Calculated properties

Task: estimate the GGA-PBE result for BIT (Bi4Ti3O12) in C2/m, #12 ((001) biaxial strain, ε = -0.8%).
Answer: longest O–neighbour distance in the first coordination sphere 2.905 Å and out-of-plane strain ε⊥ for the (001) orientation 0.668 %

Q: What does rev-vdW-DF2 give for BaPbO2 in Pma2, #28 (+2% uniaxial deformation along [100])?
A: The longest O–neighbour distance in the first coordination sphere is 2.248 Å and the average Poisson strain is -0.550 %.

Q: What does r²SCAN give for Sr2PdO3 in Immm (+1% uniaxial strain along [001])?
A: The longest O–neighbour distance in the first coordination sphere is 2.064 Å and the average Poisson strain is -0.233 %.

Q: What does GGA-PBE give for δ-HAlO2 in Pmn21, #31 (at a pressure of 2.5 GPa)?
A: The longest O–neighbour distance in the first coordination sphere is 1.480 Å and the volumetric change is -1.564 %.